ordered In0.75Ga0.25Se0.75S0.25, ultrathin sheet
functional: HSE06
calculated widest band gap in the vicinity of the Fermi level: 2.346 eV
calculated HOMO-LUMO gap: 2.346 eV

MoS2Cl3 (P21/c, No. 14)
functional: optB88-vdW
calculated widest band gap in the vicinity of the Fermi level: 1.313 eV
calculated HOMO-LUMO gap: 1.313 eV